Computed values

Q: What does r2SCAN+rVV10 give for rhombohedral Ca₂AsI(112̄0) surface [#166] (film thickness 8.7 Å)?
A: The electron affinity is 2.29 eV.

Task: estimate the DFT (PBEsol) result for tetragonal CaSr₄O₅(001) surface [#87] (film thickness 10.1 Å).
Answer: electron affinity 1.05 eV

Task: estimate the rVV10 result for a freestanding sheet of monoclinic RhSbSe₄ [#12] (4-layer slab).
Answer: electron affinity 5.17 eV

Task: estimate the HLE16 result for rhombohedral HgCd₄S₃Se₂(010) surface [#160] (film thickness 8.4 Å).
Answer: electron affinity 5.09 eV

Task: estimate the vdW-DF-cx result for monoclinic BiIrO₄(001) surface [#14] (film thickness 3.7 Å).
Answer: electron affinity 4.64 eV

Q: What does WC give for trigonal VMnCsCl₆(112̄0) surface [#149] (film thickness 6.3 Å)?
A: The electron affinity is 4.96 eV.

Q: What does rVV10 give for a freestanding sheet of monoclinic SbS₂ [#12] (thickness 1 layer)?
A: The electron affinity is 3.60 eV.

Task: estimate the r2SCAN+D3(BJ) result for a sheet of ZrGeSSe3 [Cmc21] (2 layers).
Answer: electron affinity 4.11 eV

Task: estimate the HISS result for orthorhombic TiBa₂S₃Se(010) surface [#71] (film thickness 12.2 Å).
Answer: electron affinity 4.07 eV

Task: estimate the DFT (PBEsol) result for trigonal Zn₆Se₅Te(101̄0) surface [#157] (film thickness 18.1 Å).
Answer: electron affinity 3.94 eV

Task: estimate the DFT (PBEsol) result for tetragonal strontium selenate(001) surface [#88] (film thickness 12.1 Å).
Answer: electron affinity 3.60 eV

Q: What does r2SCAN meta-GGA give for the (010) surface of GaAl4As2Sb3 [Cm] (8.4 Å film)?
A: The electron affinity is 4.04 eV.